| crystal | space group | system | theory | remark | result |
|---|---|---|---|---|---|
| heavily oxygen-doped InN (P63mc, 6.25% of the nitrogen replaced, 2.0×10²¹ dopant atoms/cm³) | - | periodic array of neutral dopants, at the undoped r2SCAN lattice, no spin-orbit coupling | TASK on r2SCAN geometries | the same calculation in HSE06 missed its lab check | calculated energy gap change due to doping, between the band edges of host character -0.220 eV |
| C substituting for O, with H added, near the a-HfO₂/a-InGaZn₄O₇ interface | - | 0.2 Å into the amorphous HfO2 from interface 1 | r2SCAN | one site in one model; one charge is only metastable; the glass itself may hold the carrier; the passivant doesn't stay bonded at the defect; includes a wider rearrangement of the stack; its depth differs with its charge; the same calculation in HSE06 missed its lab check | (+1/-1) charge transition level above the a-InGaZn₄O₇ VBM 2.07 eV |
| diamond-cubic Ge | Fd-3m | B on Ge's site next to N on Ge's site, at the measured lattice, charge 0, C3v symmetry, local vibrational mode: the 3rd highest of 3 | RPBE | - | harmonic vibrational frequency (64-site supercell, single k-point) 320 cm⁻¹ |
| layer of atomic H on the Si/Ti-terminated C54-TiSi2(131) surface | - | axes a < b < c, 9.5 H atoms/nm² | RPBE on rescaled rev-vdW-DF2 geometries | the same calculation in rev-vdW-DF2 missed its lab check on pure metals | mean E_ads per H vs. ½ H₂(g), negative = exothermic -0.07 eV |
| polar orthorhombic (Pca21) ZrO₂ with Gd on 12.5% of the cation sites and compensating vacancies on 3.12% of the O sites | - | clamped to the polar phase's (111) plane at 0% biaxial strain, in its own lowest orientation, one quasi-random Zr28Gd4O62 cell | r2SCAN+rVV10 | not checked against measurements | pseudocubic short-axis length 5.115 Å; intermediate axis length of the pseudocubic unit cell 5.174 Å; longest pseudocubic lattice parameter 5.290 Å |
| AlN | P6₃mc | Ca substituting for Al at an a-type threading edge dislocation (TED), Burgers vector 1/3⟨11-20⟩, line along [0001], glide plane (1-100), core structure: 4 ring, one defect per 10.0 Å of line | HSE06 on r2SCAN geometries | the same calculation in r2SCAN missed its lab check in Si; the clean core has a lower form, which was corrected for | segregation energy to the dislocation for charge state -1, sign chosen so that positive means attraction 3.61 eV; segregation energy to the dislocation for charge state 0, sign chosen so that positive means attraction 3.63 eV |
| Ta at the Σ7 (111) twist grain boundary in fcc Cu | - | one solute atom per 1.16 nm² | r2SCAN | not checked against measurements | energy change on moving the solute from a substitutional site in bulk Cu to its most stable site on either fracture surface -0.25 eV |
| a-InGaZnO (In:Ga:Zn = 4:1:1) | - | In atom (bonded to 5 O and 1 H; to 6 O without the defect; 1.97 Å from the defect) at an O vacancy with one H 3.7 Å away (charge -1; as H on metal; the missing O was bonded to 4 In; the metals nearest to the vacant site are Ga at 1.7 Å, In at 1.7 Å, In at 1.8 Å, In at 3.2 Å and Zn at 3.6 Å) | HSE06 on r2SCAN geometries | such values missed their lab check, which had only other elements; a learned potential made the glass; it may ionize in a larger cell; metals trap two of the electrons, and in HSE06 such forms are almost never as stable as charge +1 | ¹¹⁵In quadrupolar coupling constant C_Q -196 MHz |
| amorphous InGaZnO4 of low density (5.24 g/cm³) | - | O vacancy holding one H (charge 0; as H on metal; the missing O was bonded to 2 In and 1 Ga; nearest metals Ga at 2.0 Å, In at 2.3 Å, In at 2.9 Å, Ga at 3.0 Å and In at 3.5 Å) | HSE06 | not checked against measurements; a learned potential made the glass; it may ionize in a larger cell | ΔE vs. the mean of the q+1 and q−1 charge states (state q never stable if ΔE > 0) 0.44 eV |
| amorphous Ga-Zn mixed oxide with a molar Ga-to-Zn ratio of 2:1 | - | O atom (neighbours Ga at 1.87 Å (which has 4 O), Ga at 1.90 Å (4 O), Ga at 1.91 Å (4 O); 2.51 Å from the defect) at an O vacancy (charge 0; the missing O was bonded to 2 Ga and 1 Zn; nearest metals Ga at 1.6 Å, Zn at 1.8 Å, Ga at 2.3 Å, Ga at 2.5 Å and Zn at 3.4 Å) | r2SCAN with half a core hole | such values missed their lab check; a learned potential made the glass | chemical shift of the O K absorption edge onset vs. the same atom with the defect absent 0.18 eV; O K-edge XANES centroid shift (same atom, with defect minus without) -0.33 eV |
| In–O bond cleavage in In(OH)F(H₂O)-OIn(OH)₂(H₂O) (a cluster model of In₂O₃) by HF together with H₃O⁺ in aqueous solution | - | 3 further explicit waters, etchant at 1 mol/L, its parts already together, a path on which the metal first binds the new group | B3LYP-D4/C-PCM | this method missed its lab check; a structure keeps a stray imaginary mode; the metal has fewer neighbors than in many solids, so may react far more easily than its film; the metal may hold too few waters; ωB97M-V's barriers on metals are below measured ones; forms with a further bridge, which can be much lower, were left out | free-energy increase ΔG at 25 °C between the two states identified by ωB97M-V as setting the barrier 58.9 kJ mol⁻¹ |
| the reaction MoOCl4* + B* → MoOCl3* + BCl* on Mo(321) precovered with 16.2 B per nm² | - | 1.11 nm² cell | r2SCAN+rVV10//rev-vdW-DF2 | the same calculation in rev-vdW-DF2 missed its lab check on clean surfaces' barriers; it may split as it lands; the surface itself rearranges; the search may have missed a lower arrangement of the layer | activation energy relative to the separately adsorbed reactants 1.34 eV |
| monoclinic ZrO₂, space group P21/c, with Ba on 6.25% and Nb on 12.5% of cation sites | - | stress-free, one quasi-random Zr26Nb4Ba2O64 cell | PBEsol | not checked against measurements | energy above the polar orthorhombic phase (Pca2_1) -56.4 meV per formula unit |
| otherwise H-covered 4H-SiC(11-20) | - | reaction SiCl2(g) + CH3* → CH2(SiHCl2)* (insertion in a surface bond) at a surface Si atom, a neighbouring C bears H, 1.07 nm² cell | HSE06-D3(BJ)//r2SCAN+rVV10 with a ωB97M-V cluster correction | not checked against measurements | energy of adsorption of the unreacted species (exothermic taken as negative) -0.70 eV; reaction energy ΔE_r with respect to the isolated reactants -1.82 eV |
| GaN | - | sulfur–vacancy complex (S_N–v_Ga), charge +1, C3v symmetry, local vibrational mode: the only one, 2-fold degenerate, in a phonon gap | r2SCAN | the ground state's spin is unsure | mode kinetic energy fraction on the defect S 0.68; mode KE fraction on one Ga at 2.29 Å from defect S (max. of 3 values) 0.07; 2nd highest kinetic energy distribution (KED) fraction among the 3 gallium atoms 2.29 Å from the defect's sulfur 0.07; 3rd largest fractional contribution to the mode kinetic energy among the 3 Ga neighbors 2.29 Å away from the S of the defect 0.07 |
| O interstitial near the SiO₂/Si(001) interface (model 3) | - | 2.4 Å into the amorphous SiO2 from interface 1, bonded to 2 Si at charge 0, bonded to 2 Si at charge -2 | HSE06 | one site in one model; the defect moves or rebonds away from this site; its depth differs with its charge; this method missed its lab check; includes rebonding | ΔQ (0/-1) 13.3 amu^½ Å |
| hydroxylated α-Al2O3(0001), with 15.3 bridging OH per nm² | - | C atom (in a molecule with no bond to the surface; bonded to O and Ru; one of 3 alike) of intact adsorbed tricarbonyl(1,3-cyclohexadiene)ruthenium, coverage 0.73 per nm² | r2SCAN on r2SCAN+rVV10 geometries | less sure, as electrons probably drifted into a level that the hole pulls down | final-state Bader charge of C, including the core-hole charge 0.41 e; adsorbate Bader electron gain in the core-hole state (overstates charge transfer) 0.07 |
| added argon atom in amorphous Ta₃₆Si₁₄N₅₀ | - | in one cell, at the most stable site, with nearby atoms N 2.59, N 2.64, N 2.68, N 2.70, Ta 2.85, Si 2.87, N 2.88, N 2.90, Ta 2.93, N 2.95, Si 2.97, Ta 3.12, Ta 3.16, Ta 3.41 Å away | r2SCAN | a learned potential made the glass | Ar vibrational frequency (frozen host, lowest of three modes) 223 cm⁻¹; median of the three argon vibration frequencies in the frozen-host approximation 255 cm⁻¹; highest of the three Ar vibrational frequencies with host atoms fixed 279 cm⁻¹ |
| NbAl₃ | I4/mmm | Ta impurity, rich limits set by the pure elements or spontaneous vacancies, ignoring other compounds | optB86b-vdW on r2SCAN geometries | the same calculation in r2SCAN missed its lab check; this route is in doubt | equilibrium activation energy for diffusion by the Al vacancy mechanism, relative to its most stable site (Nb-rich limit) 2.82 eV; equilibrium E_a for Al-vacancy-assisted diffusion from the ground-state site, Al-rich 5.62 eV |
| OH-terminated bixbyite In₂O₃(111) with a bridging OH density of 3.4 nm⁻² | - | C atom (in C2H3O2; bonded to 2 O and C) of reacted acetic acid (split into C2H3O2 (on In) and H (on O)), coverage 0.56 per nm² | r2SCAN ΔSCF on r2SCAN+rVV10 geometries | not checked against measurements; other products may be lower | initial-state C 1s binding energy shift with respect to C bound to 2 O and another C in gaseous AcOH -0.20 eV |
| 2H-phase WSe₂ (P63/mmc) with 6.25% substitution of As for Se (dopant density 2.0×10²¹ cm⁻³) | - | bulk layered crystal, periodic array of neutral dopants, at the undoped r2SCAN+rVV10 lattice, no spin-orbit coupling | HSE06 on r2SCAN+rVV10 geometries | not checked against measurements; unreliable, as the coarse k-mesh may polarize the carriers falsely | exchange splitting of the valence band maximum (minority minus majority spin) 0.183 eV; spin splitting at the bottom of the conduction band (E_minority − E_majority) 0.016 eV |
| reaction Ru(dmpd)2(g) + CH3OH(g) → Ru(s) + 2 Hdmpd(g) + HCHO(g) | - | Hdmpd: 2,4-dimethyl-1,3-pentadiene, dmpd: 2,4-dimethylpentadienyl | ωB97M-V with measured sublimation enthalpies | this method missed its lab check | ΔH_rxn(298 K) -0.51 eV |
| C substituting for Si at the coincidence interface of C54 TiSi2(001) with N-terminated wurtzite AlN(000-1) | - | substituting for Si 1.6 Å from the interface plane, one solute atom per 0.79 nm², matched at 4:9 surface cells, rotated by 0.1°, AlN strained by 2.5% and 1.9%, with a the shortest axis and c the longest | r2SCAN | not checked against measurements; an idealized interface, with no sites tried inside the AlN; it has split into two defects; the solute relaxes over 1 Å off that site | segregation energy from its most stable form, off the lattice sites beside an empty Si site, in bulk TiSi2 (negative if bound) -2.23 eV |
| β-Si₃N₄(0001) surface terminated with 6.0 F and 6.0 NH per nm² | - | etch step (*N)2(*NH)SiF + Cl(g) → (*N)2SiClF + *NH• (Cl• breaking the Si-N back bond (to *NH), from the Si side), 1.50 nm² cell | RPBE//r2SCAN+rVV10 | not checked against measurements; the gas has taken charge in one state, which semilocal DFT tends to put too low; without the halogen atom's spin-orbit coupling | adsorption energy of the unreacted molecule (negative = exothermic) -0.16 eV |